First-principles data

When a film of praseodymium oxyiodide (001) on SrCuAs (10-10) is calculated with r²SCAN+rVV10 with HSE06 band edges (remark: 4f levels left out), the valence band step from the substrate to the film is -3.73 eV and the conduction band step from the substrate to the film is 0.0671 eV.
We ran r²SCAN+rVV10 with HSE06 band edges on a film of copper vanadium selenide (110) on lanthanum hafnate (110) and found that its valence band step from the substrate to the film is 2.41 eV and its conduction band step from the substrate to the film is -1.80 eV.
When a film of RbYS2 (10-11) on silicon (100) is calculated with r²SCAN+rVV10 with HSE06 band edges, the valence band step from the substrate to the film is -1.71 eV and the conduction band step from the substrate to the film is 0.392 eV.
We ran r²SCAN+rVV10 with HSE06 band edges on F-43m CdSe(110) on Fm-3m CaSe(100) and found that its valence band step from the substrate to the film is 0.275 eV and its conduction band step from the substrate to the film is -1.18 eV.
We ran r²SCAN+rVV10 with HSE06 band edges on a film of BaAu2P4 (011) on molybdenum diselenide (0001) and found that its valence band step from the substrate to the film is 0.649 eV and its conduction band step from the substrate to the film is 0.0140 eV.
When C2/m Al2O3(100) on Fm-3m Ba2MgWO6(100) is calculated with r²SCAN+rVV10 with HSE06 band edges, the valence band step from the substrate to the film is 0.401 eV and the conduction band step from the substrate to the film is 2.75 eV.
When F-43m CuCl(110) on P42/mnm SnO2(100) is calculated with r²SCAN+rVV10 with HSE06 band edges, the valence band step from the substrate to the film is 2.38 eV and the conduction band step from the substrate to the film is 1.89 eV.
We ran r²SCAN+rVV10 with HSE06 band edges on a film of barium orthovanadate (0001) on MgAl2C2 (0001) and found that its valence band step from the substrate to the film is -4.56 eV and its conduction band step from the substrate to the film is -1.75 eV.
When a film of holmium nitride (100) on gallium arsenide (100), fit 2 is calculated with r²SCAN+rVV10 with HSE06 band edges (remark: 4f levels left out), the valence band step from the substrate to the film is -1.22 eV and the conduction band step from the substrate to the film is -1.69 eV.
When a film of zinc-blende boron nitride (110) on aluminum nitride (11-20) is calculated with r²SCAN+rVV10 with HSE06 band edges, the valence band step from the substrate to the film is 0.0570 eV and the conduction band step from the substrate to the film is 0.205 eV.
When Pnma ThS2(011) on R-3m LaSb5O12(10-14) is calculated with r²SCAN+rVV10 with HSE06 band edges, the valence band step from the substrate to the film is 2.22 eV and the conduction band step from the substrate to the film is -0.832 eV.
When a film of lanthanum copper oxysulfide (101) on dicalcium germanide (001) is calculated with r²SCAN+rVV10 with HSE06 band edges, the valence band step from the substrate to the film is -1.87 eV and the conduction band step from the substrate to the film is 0.296 eV.
When a film of InGaP2 (100) [zincblende (110)] on sodium selenide (111), fit 2 is calculated with r²SCAN+rVV10 with HSE06 band edges, the valence band step from the substrate to the film is 0.865 eV and the conduction band step from the substrate to the film is -0.301 eV.
When R-3m NaInSe2(10-14) on Fd-3m Ge(110), fit 2 is calculated with r²SCAN+rVV10 with HSE06 band edges, the valence band step from the substrate to the film is -1.90 eV and the conduction band step from the substrate to the film is -0.788 eV.
When a film of magnesium germanium arsenide (001) on InGaAs2 (100) [zincblende (110)], fit 2 is calculated with r²SCAN+rVV10 with HSE06 band edges, the valence band step from the substrate to the film is -0.283 eV and the conduction band step from the substrate to the film is 0.671 eV.
When a film of sodium fluoride (100) on tin dioxide (100) is calculated with r²SCAN+rVV10 with HSE06 band edges, the valence band step from the substrate to the film is -1.75 eV and the conduction band step from the substrate to the film is 4.23 eV.